compound  symmetry  system  functional  remark  result
Ta₂CN  Amm2  -  r²SCAN+rVV10  -  density of states within about 0.4 eV of the Fermi energy 0.299 states/eV per atom
Mg₃Pd₆AgAu₂  C2/m  -  PBEsol  -  density of states within about 0.4 eV of the Fermi energy 0.505 states/eV per atom; Hill shear modulus 48.42 GPa; isotropic Young's modulus in the Voigt–Reuss–Hill (VRH) scheme 130.5 GPa; highest Γ-point phonon frequency of the simulation cell 254.8 cm-1; formation energy referenced to the P4/mmm phases of MgPd₂Ag and MgPd₂Au -1.137 meV/atom; Hill-averaged Poisson ratio 0.348
Ba₂SrCu₃O₆  C2/m  (100) in-plane biaxial strain of +2.4%, no out-of-plane cell relaxation  r2SCAN  doubtful: the average over energy may be far from the value at the Fermi level itself, and can even change the other way  density of states within about 0.4 eV of the Fermi energy 0.223 states/eV per atom
WPt₄  I4/m  -  PBEsol  -  density of states within about 0.4 eV of the Fermi energy 0.818 states/eV per atom; Hill shear modulus 125.6 GPa; isotropic Young's modulus in the Voigt–Reuss–Hill (VRH) scheme 331.7 GPa; elastic constant C11 451.0 GPa; elastic constant C12 222.2 GPa; elastic constant C13 246.7 GPa
B1 indium monoantimonide  -  -  r2SCAN  -  density of states within about 0.4 eV of the Fermi energy 0.557 states/eV per atom
BaSr₃Ni₄Si₄  I4mm  (100) in-plane biaxial strain of +2.25%, no out-of-plane cell relaxation  r²SCAN+SOC  -  density of states within about 0.4 eV of the Fermi energy 0.671 states/eV per atom; energy difference ΔE with respect to the unstrained lattice 5.249 meV/atom; average in-plane stress (tensile positive) 1.483 GPa
Sr₃Ga₂S₆  I4/mmm  -  LDA  -  density of states within about 0.4 eV of the Fermi energy 0.166 states/eV per atom
Y2RuNi  P4/mmm  -  PBEsol  -  density of states within about 0.4 eV of the Fermi energy 0.468 states/eV per atom
W2CrMo3  Amm2  -  r2SCAN  -  density of states within about 0.4 eV of the Fermi energy 0.585 states/eV per atom; highest Γ-point phonon frequency of the simulation cell 288.9 cm-1; formation energy referenced to the I4/mmm phases of WCr₂ and WMo₂ 35.78 meV/atom
LaSn₃P₄  Pm3̄m  -  r2SCAN  doubtful  density of states within about 0.4 eV of the Fermi energy 0.323 states/eV per atom
Sr₂Zn₃NiSi₄N₂  C222  -  PBEsol  -  density of states within about 0.4 eV of the Fermi energy 0.247 states/eV per atom; Hill shear modulus 49.56 GPa; isotropic Young's modulus in the Voigt–Reuss–Hill (VRH) scheme 127.5 GPa; highest Γ-point phonon frequency of the simulation cell 976.5 cm-1; formation energy referenced to the I4/mmm phases of SrNi₂Si₂N and SrZn₂Si₂N -14 meV/atom; Hill-averaged Poisson ratio 0.286
Ti₃NbMoAl  I4/mmm  -  HISS  -  density of states within about 0.4 eV of the Fermi energy 0.928 states/eV per atom